Calculated properties

| Formula | Space group | Case | Theory | Remark | Result |
|---|---|---|---|---|---|
| Zr7Sc | Immm, No. 71 | (100) surface plane, 7.8 Å slab | DFT (r2SCAN) | - | workfunction 3.15 eV |
| AlZn4Sr2Ge3 | P-4m2, No. 115 | neutral Sr-site vacancy, supercell of 30 atoms | r2SCAN+D3(BJ) | - | N(E) within ~0.4 eV of E_F 0.239 states/eV per atom |
| MnLiPO5 | P-1, No. 2 | Ge-on-P substitution, substitution level 1/4 | optPBE-vdW | - | total spin magnetic moment of the cell 1 Bohr magnetons; maximum local spin moment 2.505 Bohr magnetons |
| Y2Rh2Zn | Immm | (010) surface, 5.8 Å film | r2SCAN+D3(BJ) | doubtful | N(E) within ~0.2 eV of E_F 0.480 states/eV per atom |
| GaRhMg | P31m, No. 157 | neutral Ga-site vacancy, supercell of 27 atoms | hybrid DFT (HSE06) | - | N(E) within ~0.4 eV of E_F 0.311 states/eV per atom |
| ordered Cs0.5Li0.5I | Immm, No. 71 | (001) surface plane, 8.6 Å slab | DFT (r2SCAN) | - | ⟨d_NN⟩ 3.054 Å; geometric slab thickness excluding atomic radii 6.446 Å; shortest interatomic distance 2.769 Å |
| ScHf4N4 | I4/m | (001) surface, 9.0 Å film | hybrid DFT (HSE06) | doubtful: it includes the strain energy of another functional's geometry | surface energy γ 1.61 J/m2 |
| Nb3Ti5CN7 | Cm, No. 8 | Bi-on-Ti substitution (site 3 of 4), substitution level 1/10 | r2SCAN+SOC | - | energy of substitution 8.98 eV |
| Ce4N2Se3 | C2/c, No. 15 | - | hybrid DFT (HSE06) | doubtful: it includes the strain energy of another functional's geometry | formation energy per atom -2.31 eV atom⁻¹ |
| RuPt12Pd3 | P4/mmm | - | DFT (r2SCAN) | - | lattice parameter a 3.914 Å; cell parameter along the c axis 15.75 Å |
| Ni8N | Fm-3m, No. 225 | Pd-on-Ni substitution (13-fold site), substitution level 1/32 | DFT (PBEsol) | - | N(E) within ~0.4 eV of E_F 1.505 states/eV per atom; electron spin polarization in an energy window around E_F -33.69 %; total spin magnetic moment of the cell 9.504 Bohr magnetons; maximum local spin moment 0.644 Bohr magnetons |
| Sn6Co4Ca | I-42m, No. 121 | (001) surface plane, 4.6 Å slab | hybrid DFT (HSE06) | - | workfunction 4.50 eV |
| Ta4HfC5 | I4/m, No. 87 | (001) surface plane, 8.9 Å slab | DFT (r2SCAN) | doubtful | N(E) within ~0.2 eV of E_F 0.282 states/eV per atom |
| Mg3S2Se | Cm, No. 8 | - | DFT (r2SCAN) | - | hole effective mass (harmonic mean over directions) 0.707 m_0 |
| CrPdO4 | Cmmm, No. 65 | (100) surface plane, 9.4 Å slab | DFT (r2SCAN) | - | ⟨d_NN⟩ 1.876 Å; geometric slab thickness excluding atomic radii 8.955 Å; shortest interatomic distance 1.690 Å |
| Zr2FeSi2 | C2/m | - | r2SCAN+rVV10 | - | N(E) within ~0.4 eV of E_F 0.548 states/eV per atom |
| Al4CuAg3La2 | C222, No. 21 | - | HSEsol | - | N(E) within ~0.4 eV of E_F 0.481 states/eV per atom |
| Cs2SbOF5 | I4mm, No. 107 | (100) surface plane, 12.6 Å slab | DFT (r2SCAN) | - | electron affinity 2.43 eV |
| MgSc2Si2 | P4/mbm | Nb substituting for Sc, 1 in 12 | mBEEF | doubtful: it includes the strain energy of another functional's geometry | energy of substitution 1.13 eV |
| pyrite-type PbO2 | Pa-3, No. 205 | Mn-on-Pb substitution, substitution level 1/8 | DFT (r2SCAN) | - | total spin magnetic moment of the cell 3 Bohr magnetons; maximum local spin moment 2.744 Bohr magnetons |
| Y2Sc2GaN5 | R3m | neutral Y vacancy (site 2 of 2), 30-atom cell, from the pure elements | PET-OMat-S+D3(BJ) (machine-learned potential) | - | defect formation enthalpy ΔH_f 8.60 eV |
| gamma-Ti3O5 | C2/c, No. 15 | W-on-Ti substitution (site 1 of 2), 4.17% W substitution | HSE12 | doubtful: the cell isn't fully relaxed | N(E) within ~0.4 eV of E_F 0.044 states/eV per atom |
| Bi2AsS2 | C2/m, No. 12 | (010) surface plane, 8.1 Å slab | hybrid DFT (HSE06) | doubtful: the gap is so narrow that the bands may be crossed or inverted | calculated electronic band gap 0.12 eV |
| Au3Pd3Mg | P6_3/m, No. 176 | - | PET-OMat-S (machine-learned potential) | - | isotropic shear modulus μ (Hill approximation) 36.19 GPa; Young's modulus (Voigt–Reuss–Hill average) 99.26 GPa; C11 185.5 GPa; C12 109.8 GPa; C13 91.07 GPa; C33 202.8 GPa |